crystal  symmetry  theory  result
LiSiAsTe  Pca21  at 0 K, r2SCAN  maximum r_ij^S 3.08 pm/V; constant-strain EO figure of merit n³r in the most favorable direction 65.7 pm/V; largest clamped electro-optic figure of merit n³r/ε with ε along the field 5.89 pm/V
lead metatantalate  C2/c, No. 15  r²SCAN  volume 13.2 Å3/atom